Simulation summary

a-InGaZnO4 at a low density of 5.53 g/cm³, O atom (neighbours Ga at 1.96 Å (which has 4 O), In at 2.21 Å (5 O), In at 2.21 Å (5 O), In at 2.23 Å (6 O)), defect-free, quenched sample 8 by r2SCAN ΔSCF (remark: not checked against measurements; a learned potential made the glass) → core-level O 1s binding-energy shift (relative to its element's mean in the defect-free film) 0.38 eV